{"formula": "La8CoCu2", "sg": "C2/m", "xc": "HSE12", "DOS near E_F (about ±0.4 eV) [states/eV per atom]": 0.788}
{"formula": "SnPtS3Te", "sg": "No. 8", "case": "P at the Te position (site 1 of 2), 1/4 substitution", "xc": "r2SCAN meta-GGA", "DOS near E_F (about ±0.4 eV) [states/eV per atom]": 0.194}
{"formula": "ScBiRu2O6", "sg": "No. 146", "case": "Hf at the Sc position, 1/4 substitution", "xc": "DFT (PBEsol)", "remark": "doubtful: it relaxed to a cell whose proportions differ from the given one's by over 8%", "DOS near E_F (about ±0.4 eV) [states/eV per atom]": 0.532}
{"formula": "CaLaPt4", "sg": "No. 216", "case": "neutral Pt-site vacancy, supercell of 24 atoms", "xc": "r²SCAN+SOC", "DOS near E_F (about ±0.4 eV) [states/eV per atom]": 0.570}
{"formula": "LaYPt2", "sg": "No. 38", "case": "Zr at the La position, 1/6 substitution", "xc": "r²SCAN+D3(BJ)-ATM", "DOS near E_F (about ±0.4 eV) [states/eV per atom]": 0.655}
{"formula": "Ta2TiC2Si", "sg": "No. 107", "case": "neutral Si-site vacancy, supercell of 30 atoms", "xc": "HSE12s", "DOS near E_F (about ±0.4 eV) [states/eV per atom]": 0.310}
{"formula": "Sn4Se5", "sg": "I4/m", "xc": "r2SCAN meta-GGA", "DOS near E_F (about ±0.4 eV) [states/eV per atom]": 0.427}
{"formula": "Hf2TaMoSi2", "sg": "No. 31", "case": "neutral Hf-site vacancy (9-fold site), supercell of 24 atoms", "xc": "SCAN+rVV10", "DOS near E_F (about ±0.4 eV) [states/eV per atom]": 0.455}
{"formula": "YCu2Al3", "sg": "No. 191", "case": "Ca at the Y position, 1/6 substitution", "xc": "HSE06 hybrid DFT", "DOS near E_F (about ±0.4 eV) [states/eV per atom]": 0.215}
{"formula": "InGa5N5As", "sg": "No. 8", "case": "neutral Cu in an interstitial position, supercell of 36 atoms", "xc": "r2SCAN meta-GGA", "DOS near E_F (about ±0.4 eV) [states/eV per atom]": 0.082}
{"formula": "BaSr2Zn", "sg": "C2/m", "xc": "HSE06 hybrid DFT", "DOS near E_F (about ±0.4 eV) [states/eV per atom]": 0.873}
{"formula": "TiTaNi2AlSi3", "sg": "Pmm2", "xc": "r2SCAN meta-GGA", "DOS near E_F (about ±0.4 eV) [states/eV per atom]": 0.551, "G_VRH [GPa]": 89.35, "aggregate Young's modulus Y (VRH) [GPa]": 228.2, "VRH Poisson's ratio": 0.277, "isotropic aggregate V_P [km s⁻¹]": 6.404, "transverse wave speed c_T in a polycrystalline solid [km s⁻¹]": 3.557}
{"formula": "Hf2TiSi2", "sg": "P4/mbm", "case": "neutral Si vacancy, 30-atom cell", "xc": "r2SCAN meta-GGA", "DOS near E_F (about ±0.4 eV) [states/eV per atom]": 0.818}
{"formula": "L12 CoPt3", "case": "Ga at the Pt position, 16.7% Ga doping", "xc": "HISS", "DOS near E_F (about ±0.4 eV) [states/eV per atom]": 0.274, "electron spin polarization in an energy window around E_F [%]": -2.54, "net μ_spin per cell [μ_B]": 6.257, "maximum atom-resolved spin moment [μ_B]": 2.605}
{"formula": "ordered MgMo0.5W0.5Se4", "sg": "No. 3", "xc": "HSE06 hybrid DFT", "DOS near E_F (about ±0.4 eV) [states/eV per atom]": 0.162}
{"formula": "RhPt4Cu7", "sg": "No. 164", "case": "Ag at the Pt position (site 1 of 2), 6.25% Ag doping", "xc": "r2SCAN meta-GGA", "DOS near E_F (about ±0.4 eV) [states/eV per atom]": 0.522}